1. amorphous SiO2 with 1.4 free OH per nm², top Si atom (originally bonded to 4 O) carrying 2 OCH3 (the surface has 2 H on its O atoms), 1.45 nm² cell: r²SCAN+rVV10 (remark: another bridge of the slab opens too; one patch of a glass that a learned potential made; the site is in a strained three-membered ring; the surface is metastable, as it has a lower form) Bader charge q of the silicon atom 3.34 e, total Bader charge of the ligands -1.62 e, outward displacement of the Si atom 0.68 angstrom, shortest Si-surface bond distance, d_min 1.63 angstrom, number of remaining Si–surface bonds 2